DFT results

Task: estimate the LDA+U result for cubic Sc3Sn (Pm-3m).
Answer: D(E) averaged from about 0.2 eV below to about 0.2 eV above E_F 1.858 states/eV per atom and average electron speed at the Fermi level 1.806 10⁵ m/s

Task: estimate the r2SCAN result for tetragonal KLaSn2O6 (I-42m) (+2% biaxial strain in the (001) plane, other dimensions held) (remark: doubtful).
Answer: harmonic average of the effective mass of holes over crystal directions 1.466 m0

Q: What does PBEsol give for TaNi3Si2 (C2/m)?
A: The cell volume per atom is 12.2 Å3/atom.

Q: What does HSEsol give for trigonal In3Al2BSb6 (P3m1)?
A: The calculated energy band gap is 0.00 eV.

Task: estimate the MACE-MPA-0 (machine-learned potential) result for Pt6FeIr (P-3m1).
Answer: Voigt–Reuss–Hill shear modulus 70.92 GPa, isotropic Young's modulus in the Voigt–Reuss–Hill (VRH) scheme 194.0 GPa, c11 387.9 GPa, c12 203.5 GPa, c13 165.6 GPa and c33 361.5 GPa

Q: What does PBEsol give for orthorhombic Mo2Co5Rh (Amm2)?
A: The net magnetization is 0.20 μB/atom.

Task: estimate the PBEsol result for tetragonal VCo2Ga (P4/mmm) (P4/mmm order with 67% unlike pairs).
Answer: crystal density 8.602 g/cm3 and nearest-neighbor distance averaged over all atoms 2.464 Å

Q: What does r2SCAN give for In2Al6Sb5As3 (P3m1) (remark: doubtful: the gap is so narrow that the bands may be crossed or inverted)?
A: The calculated energy band gap is 0.14 eV.

Task: estimate the mBEEF result for chalcopyrite CdSnAs2 (+1.5% biaxial strain in the (001) plane).
Answer: E(ε) − E(0) 2.398 meV atom⁻¹ and average in-plane stress (tensile positive) 0.994 GPa

Q: What does HSE06 give for orthorhombic Fe2TlTe3 (Cmcm) (spins up-down-up-down)?
A: The maximum spin magnetic moment on a single atom is 3.095 Bohr magnetons.

Q: What does LDA give for trigonal Sc2CuInO5 (P3m1) (remark: doubtful: it includes the strain energy of another functional's geometry)?
A: The ΔH_f is -2.61 eV/atom.

Q: What does vdW-DF-cx give for tetragonal rutile VO2 (+2.4% uniaxial strain along [110])?
A: The D(E) averaged from about 0.2 eV below to about 0.2 eV above E_F is 0.523 states/eV per atom, the near-E_F spin polarization is 91.19 % and the maximum spin magnetic moment on a single atom is 1.047 Bohr magnetons.